| Compound | Space group | System | Theory | Remark | Result |
|---|---|---|---|---|---|
| SiGe₄C | P3m1, trigonal | - | GFN1-xTB (tight binding) | - | frequency of the lowest Γ-point optical mode (negative values denote imaginary frequencies) 47.82 cm-1 |
| LuAl2Si2 | P-3m1 | +1.6% biaxial strain in the (0001) plane | r²SCAN+SOC | - | density of states within about 0.2 eV of the Fermi energy 0.267 states/eV per atom; strain energy Es 4.984 meV per atom; average of the two in-plane principal stresses (tension taken as positive) 2.517 GPa |
| B2 KH | - | - | r²SCAN+D4 | - | theoretical Eg (direct) 4.139 eV |
| ScLiSTe | R3̄m, rhombohedral | - | r²SCAN | - | mean atomic volume 22.5 Å3/atom |
| CaLu2AlO | P4/mmm | - | SevenNet-0 (machine-learned potential) | without LO-TO splitting | ω_max(Γ) 304 cm-1 |
| NS₂O | P1̄, triclinic | - | r²SCAN+D3(BJ) | - | mean atomic volume 18.4 Å3/atom |
| Sr-Mg-Cd-Sn compound SrMgCdSn₂ | F222, orthorhombic | - | PBEsol | - | theoretical band gap 0.00 eV |
| thallium selenide Tl₂Se | P3̄m1, trigonal | - | optB86b-vdW | - | density of states within about 0.2 eV of the Fermi energy 0.061 states/eV per atom |